Calculated properties

Mo(110) with 8.0×10¹⁴ cm⁻² F adsorbed on the terrace, etch step *MoF3 + *F → MoF4(g) (the Mo is an adatom, and takes F from the terrace), lateral cell area of 1.12 nm² by rev-vdW-DF2//r²SCAN+rVV10 (remark: not checked against measurements; the open-shell product is less sure) => overall barrier (largest rise from any state to a later one, desorption included) 3.70 eV
bare Si(100), with buckled dimers (p(2×2)), etch step (*Si)2(*SiCl)SiCl → the surface without it + SiCl2(g) (SiCl2 leaving, with its neighbour's Cl; once the site has reacted with 1 Cl2), 1.18 nm² cell by rev-vdW-DF2//r²SCAN+rVV10 (remark: r2SCAN+rVV10 missed its lab check on desorption; for the first to leave a perfect terrace) => reaction energy (to the separated products) 4.70 eV, desorption energy of the gaseous product 2.30 eV
beta-Si3N4 (0001) surface, 6.0 NH2/nm² + 6.0 NH/nm², reaction N-H* + N-Si(SiCl3)Cl2* → (N)2Si(SiCl3)Cl* + HCl (later ligand exchange; following N-H* + Si2Cl6 → N-Si(SiCl3)Cl2* + HCl; the grafted Si is bonded to one NH of the surface; SiCl3 = trichlorosilyl), 1.50 nm² slab cell by rev-vdW-DF2//r²SCAN+rVV10 (remark: not checked against measurements; may be largely strain; other bonds change too) => reaction energy (to the separated products) 1.76 eV, reaction energy (to the adsorbed products, before desorption) 0.72 eV, desorption energy of the gaseous product 1.03 eV
the reaction SiH3Br* → SiH3* + Br* on Si-terminated C54-TiSi2(111) precovered with 17.6 Si per nm², 1.36 nm² cell by optB88-vdW//rev-vdW-DF2 (remark: the same calculation in rev-vdW-DF2 missed its lab check on clean surfaces' barriers; the layer has a lower arrangement that the search missed; the surface itself rearranges; counts from the reactant's rearranged layer; the search may have missed a lower arrangement of the layer) => energy of the transition state relative to the gas-phase reactant -0.27 eV
I in place of one N atom in the top plane of the TiN(100) surface, I relaxes off the site by r²SCAN+rVV10 on rescaled rev-vdW-DF2 geometries (remark: the same calculation in rev-vdW-DF2 missed its lab check on pure metals; run without spin, though it may be magnetic) => substitution energy (I taken from gaseous HI minus ½ H2, N returned to gaseous NH3 minus 3/2 H2) -0.58 eV
adsorbate-free Ru (0001) facet, C atom (bonded to H, N and C, and to Ru of the surface; one of 2 alike) of intact adsorbed pyridine, adsorbate coverage of 0.99 per nm² by RPBE ΔSCF on r²SCAN+rVV10 geometries (remark: its lab check passed, but had no case like this) => core-level C 1s binding energy (from the Fermi level, calibrated to one measured line) 285.06 eV
F adsorbed on clean Cu(110), coverage 8.4 nm⁻², removal of one surface atom as Cu(g), lateral cell area of 0.72 nm² by r²SCAN+rVV10 (remark: not checked against measurements; an upper bound) => removal energy (at the easiest site found, with any ligands taken from the surface) 4.39 eV
H-covered Si0.75Ge0.25(001)-2×1, strained to the lattice of Si (−1.0%), reaction H* + H* → H2(g) (recombinative desorption) at neighbouring atoms of two dimers in one row (Ge-H and Ge-H), 2.36 nm² cell by r²SCAN+rVV10 (remark: not checked against measurements; one random arrangement of the alloy) => reaction energy (to the separated products) 1.73 eV, reaction energy (to the adsorbed products, before desorption) 1.68 eV, desorption energy of the gaseous product 0.05 eV
interstitial O in amorphous In-Zn oxide (In:Zn = 2:1), at a site where it rests at charge 0 as a peroxide ion, with O bonded to In at 2.20 Å, In at 2.26 Å, and O bonded to In at 2.18 Å, In at 2.26 Å, In at 2.31 Å by HSE (remark: a learned potential made the glass; not checked against measurements, and a related check on crystals missed; a single hole may be bound too weakly; one site in one model) => effective correlation energy U -0.39 eV
amorphous InGaZnO_x (In/Ga/Zn molar ratio 3/1/2), 13 non-hydroxyl O atoms (those within 4 Å of the defect) at interstitial H (charge +1; as a hydroxyl; nearest metals Zn at 2.4 Å, In at 2.5 Å, Ga at 2.6 Å, Ga at 2.9 Å and In at 2.9 Å) by r²SCAN (remark: not checked against measurements; a learned potential made the glass; includes a lasting rearrangement of the glass; without the cell's charged background, about 0.2 eV higher per unit of positive charge) => mean initial-state O 1s binding-energy shift (relative to the same atoms without the defect) -0.08 eV
a-InGaZnO4, O atom (bonded to 1 Ga and 2 Zn; 3.97 Å from the defect) at an O vacancy (charge 0; the missing O was bonded to 1 In, 1 Ga and 1 Zn; nearest metals Zn at 1.6 Å, Ga at 1.9 Å, In at 1.9 Å, Ga at 2.6 Å and Ga at 3.0 Å) by r²SCAN (remark: such values missed their lab check; a learned potential made the glass) => quadrupole coupling C_Q of ¹⁷O 4.05 MHz, field-gradient asymmetry η 0.80
hydroxylated SiO2(101) in the α-cristobalite phase with 4.9 single (Q³) silanol sites per nm², reaction O-H* + Ru(EtCp)2 → O-Ru(EtCp)* + EtCpH (Ru(EtCp)2 = bis(ethylcyclopentadienyl)ruthenium) at a full inhibitor layer of (dimethylamino)trimethylsilane (bound by SiMe3(NMe2) + H* → SiC3H9* + C2H7N; 2.5 per nm²), less one molecule per cell,, lateral cell area: 1.63 nm² by ωB97M-V//r²SCAN+rVV10 (remark: not checked against measurements; from a constrained structure, not a true saddle) => transition-state energy (relative to the separated reactants) 1.81 eV, activation barrier (from the adsorbed state) 2.75 eV
gaseous Ni(CO)(PF3), name: carbonyl(trifluorophosphine)nickel by ωB97M-V//ωB97X-D3(BJ) => Ni 3d share of the orbital emptied by vertical ionization 92 %, Ni 4s share of the orbital emptied by vertical ionization 6 %, root-mean-square radius of the orbital emptied by vertical ionization 0.8 Å
cyclo[CH2CH2CH2CH2CH2CH2CH2CH] ring adsorbed on Si-terminated IrSi(011) (b < a < c setting) by optB88-vdW//rev-vdW-DF2 (remark: the same calculation in rev-vdW-DF2 missed its lab check) => formation energy (against CH4(g) and H2(g)) 4.73 eV
H interstitial near where Al2O3 meets the (0001) face of GaN, 2.5 Å into GaN, measured from its Ga-face (0001) junction with Al2O3 (interface 1), N coordination 1 at defect charge +1, Ga coordination 2 at defect charge -1 by HISS (remark: one site in one model; its depth differs with its charge; the same calculation in HSE06 missed its lab check) => transition level above valence band of GaN (+1/-1) 3.56 eV
CH3I adsorbed on the Ir (111) facet by detailed balance with unit sticking on RPBE//rev-vdW-DF2 (remark: the same calculation in rev-vdW-DF2 missed its lab check on binding energies) => log10 of the desorption rate constant in s⁻¹ (200 °C) 13.2, log10 of the desorption rate constant in s⁻¹ (300 °C) 13.5, log10 of the desorption rate constant in s⁻¹ (400 °C) 13.7
unsupported (111) nanosheet comprising 5 cationic layers of orthorhombic Pca21-HfO2, polar axis: c, adsorbed HCl: 3 per face, cell area: 45 Å² by r²SCAN+rVV10 (remark: not checked against measurements) => mean bond length in cation layer 1 (counted from the polarization's positive face) 2.164 Å, mean bond length in cation layer 2 (counted from the polarization's positive face) 2.131 Å, mean bond length in cation layer 3 (counted from the polarization's positive face) 2.123 Å, mean bond length in cation layer 4 (counted from the polarization's positive face) 2.114 Å, mean bond length in cation layer 5 (counted from the polarization's positive face) 2.161 Å
H2 as a molecular interstitial in an amorphous oxide with cation composition In:Zn = 1:2 by HSE06 (relaxed in HSE06) (remark: a learned potential made the glass; not checked against measurements) => standard deviation over sites beside voids of the lowest single-hop barrier (charge 0, from H2 to one H on metal and a hydroxyl) 0.08 eV, standard deviation over sites beside voids of the lowest single-hop barrier (charge 0, H2 moves to another place) 0.25 eV
orthorhombic NiSi [#62], S_Ni by GGA-PBEsol (remark: not checked against measurements) => relaxation volume 9.9 Å³, slope of the formation energy with tensile biaxial strain in the (001) plane -96 meV/%, slope of the formation energy with tensile strain under uniaxial stress along [100] 4 meV/%
adsorbate-free Rh (111) facet, Ru atom (bonded to 4 O, and to Rh of the surface) of intact adsorbed RuO4, adsorbate coverage of 1.01 per nm² by PBEsol ΔSCF on r²SCAN+rVV10 geometries (remark: not checked against measurements; partly dissociated, with a bond stretched by over 18%; at best metastable, as a reacted form is lower; less sure for a transition metal in a compound) => core-level Ru 3d5/2 binding-energy shift (relative to Ru bonded to 4 O in gaseous RuO4, after adding the adsorbate-free surface's work function) -8.01 eV
amorphous YSi (a-YSi), generated by the melt-quench method, ionic motion neglected by PBEsol + Kubo-Greenwood (remark: the same calculation in r2SCAN missed its lab check on glasses; a learned potential made the glass) => residual resistivity 270 μΩ cm
amorphous InGaZnO_x (In/Ga/Zn molar ratio 2/1/1), O atom (bonded to 3 In; 2.86 Å from the defect) at interstitial H (charge +1; as a hydroxyl; nearest metals Ga at 2.4 Å, In at 2.7 Å, In at 2.8 Å, Ga at 2.9 Å and Zn at 3.0 Å) by LAK on r²SCAN geometries (remark: such values missed their lab check; a learned potential made the glass) => quadrupole coupling C_Q of ¹⁷O 4.43 MHz
BN [#216], P_B, 1×10²⁰ cm⁻³ of defects in the +2 charge state, neglecting phonon-carrier scattering by r²SCAN + T-matrix and Boltzmann transport (remark: this method missed its lab check on dopants that give free carriers) => lattice thermal conductivity at 300 K (with only the defect's mass change) 488 W/(m K)
HMe-amd adsorbed on Al-terminated RuAl(100), HMe-amd: N,N'-dimethylacetamidine by detailed balance with unit sticking on optB88-vdW//rev-vdW-DF2 (remark: the same calculation in rev-vdW-DF2 missed its lab check on binding energies) => log10 of the desorption rate constant in s⁻¹ (200 °C) -1.8, log10 of the desorption rate constant in s⁻¹ (300 °C) 2.0, log10 of the desorption rate constant in s⁻¹ (400 °C) 4.6
clean GaN(10-10), reaction H2O(g) → OH* + H* (dissociative adsorption; OH goes to the Ga atom and H to the N atom) at two top atoms that surface each other across a trough (bare Ga and bare N), 1.32 nm² cell by r²SCAN+rVV10 (remark: not checked against measurements) => reaction energy (from the separated reactants to the product) -2.14 eV
formation of Al(C2H4)(C2H5)2 and CH4 from Al(C2H5)3 and CH3 via gas-phase abstraction by ωB97M-V//ωB97X-D3(BJ) => reaction enthalpy at 298 K -79.0 kJ/mol, Gibbs energy of reaction at 100 °C and 1 bar -74.3 kJ/mol, Gibbs energy of reaction at 200 °C and 1 bar -73.5 kJ/mol, Gibbs energy of reaction at 300 °C and 1 bar -72.9 kJ/mol, Gibbs energy of reaction at 400 °C and 1 bar -72.2 kJ/mol
gaseous AsCl2(OtBu), name: (tert-butoxy)dichloroarsine by ωB97M-V without VV10//ωB97X-D3(BJ) (remark: not checked against measurements) => mean static electronic polarizability 16.8 Å³
alpha-Al2O3 [R-3c], P on O's site, charge +1 by r²SCAN => Bader charge of O (one atom 1.8 Å from the defect's centre) -1.57 e, Bader charge of Al (one atom 2.1 Å from the defect's centre) 2.46 e, Bader charge of Al (mean over 2 atoms 2.2 Å from the defect's centre) 2.46 e, Bader charge of Al (one atom 2.3 Å from the defect's centre) 2.48 e, Bader charge of O (one atom 2.6 Å from the defect's centre) -1.66 e, Bader charge of O (mean over 3 atoms 2.7 Å from the defect's centre) -1.66 e
Cu2ScAl [#225], r2SCAN-optimized geometry by LAK => product ρλ of resistivity and mean free path (constant mean free path) 12.9 ×10⁻¹⁶ Ω m²
NiAl [#221], (401) surface plane, Al-terminated (100) vicinal, no reconstruction, 2nd-lowest-energy step termination at mid-range μ in PBEsol, lowest CN = 6 (Al), Al step excess of +0.5 atoms per period over bulk and terrace contributions by RPBE on rescaled PBEsol geometries (remark: not checked against measurements; may include a rearrangement that the flat terrace's cell can't make) => surface energy (chemical potentials midway between the pure elements' limits) 2.03 J/m²
unsupported (010) nanosheet comprising 2 cationic layers of orthorhombic Pca21-ZrO2, polar axis along c, 2 O per surface replaced by 2 F each, per 27 Å² cell by one-shot HSE06 on r²SCAN+rVV10 orbitals and geometries (remark: not checked against measurements) => energy of the crystal that it was cut from relative to the bulk monoclinic (P21/c) phase 62.4 meV per cation
amorphous Ga-Zn-O with Ga:Zn = 2:1, H atom (neighbours Ga at 1.68 Å (which has 4 O), Ga at 1.68 Å (4 O); nearest O at 2.39 and 2.55 Å) at an O vacancy holding one H (charge 0; as H on metal; the missing O was bonded to 3 Ga; nearest metals Ga at 1.5 Å, Ga at 2.0 Å, Ga at 2.7 Å, Zn at 2.8 Å and Zn at 3.4 Å) by LAK on r²SCAN geometries (remark: not checked against measurements; a learned potential made the glass; this form is never the stable one in HSE06) => isotropic ¹H hyperfine coupling 6.7 MHz, principal ¹H hyperfine value (smallest in size) 5.2 MHz, principal ¹H hyperfine value (middle in size) 5.9 MHz, principal ¹H hyperfine value (largest in size) 9.2 MHz